DFT results

Calculations on Ru-site Mo in rutile RuO2 (sublattice concentration 1/8) with hybrid DFT (HSE06) yield a substitution energy E_sub of -2.63 eV.
Calculations on Cu substituting for Ni in Ti2NiB2 (P4/mbm) (1 in 8) with DFT (PBEsol) yield a substitution energy E_sub of 0.89 eV.
With DFT (PBEsol), we obtain for Te-site Br in Au1 Ba2 F2 Te2 (P-4m2) (sublattice concentration 1/8) a substitution energy E_sub of -1.64 eV.
Calculations on Ti-site Sc (12-fold site) in Co2 Ti5 (P-1) (sublattice concentration 1/20) with DFT (r2SCAN) yield a substitution energy E_sub of 0.70 eV.
Calculations on Hg-site Ag (site 2 of 3) in ordered Hg0.6Zn0.4Se (Cm) (sublattice concentration 1/9) with hybrid DFT (HSE06) (remark: doubtful: it includes the strain energy of another functional's geometry) yield a substitution energy E_sub of 0.80 eV.
With PET-OMat-S (machine-learned potential), we obtain for Au-site Ag in Au1 C2 K1 (P4/mmm) (sublattice concentration 1/8) a substitution energy E_sub of 0.80 eV.
With DFT (r2SCAN), we obtain for Ta-site Au in Si2 Ta1 (P3112) (sublattice concentration 1/9) a substitution energy E_sub of 4.11 eV.
With r2SCAN+D4, we obtain for I-site Br in I1 O1 Rb3 (Pm-3m) (sublattice concentration 1/7) a substitution energy E_sub of -0.27 eV.
Calculations on S-site N (site 4 of 4) in Cu1 S4 Ta2 (P3m1) (sublattice concentration 1/16) with DFT (LDA) (remark: doubtful: it includes the strain energy of another functional's geometry) yield a substitution energy E_sub of 1.01 eV.
With BEEF-vdW, we obtain for Ni-site Mg in Ge1 Ni1 Pd1 (P4/nmm) (sublattice concentration 1/8) (remark: doubtful: it includes the strain energy of another functional's geometry) a substitution energy E_sub of 1.30 eV.
Calculations on Y-site Zr (site 2 of 2) in Bi1 C2 Y4 Zn1 (P-6m2) (sublattice concentration 1/16) with hybrid DFT (HSE06) (remark: doubtful: it includes the strain energy of another functional's geometry) yield a substitution energy E_sub of -0.82 eV.
Calculations on Ba substituting for Lu in LuH3 (P-3c1) (1 in 6) with DFT (r2SCAN) yield a substitution energy E_sub of 3.94 eV.
With PET-OMAD-S (machine-learned potential), we obtain for Ca substituting for La (next to 12 La) in La7Zr (Fm-3m) (1 in 28) a substitution energy E_sub of 0.20 eV.
Calculations on Hg substituting for Al in MgAg6Al (P4/mmm) (1 in 4) with PET-OMat-S (machine-learned potential) yield a substitution energy E_sub of 0.39 eV.
With r2SCAN+D3(BJ)-ATM, we obtain for Sb-site Te (site 3 of 3) in Al4 As3 In2 Sb3 (P3m1) (sublattice concentration 1/12) (remark: doubtful) a substitution energy E_sub of 0.12 eV.
With r2SCAN+SOC, we obtain for Hg-site In in Be1 Hg1 S2 (P-4m2) (sublattice concentration 1/8) a substitution energy E_sub of 0.32 eV.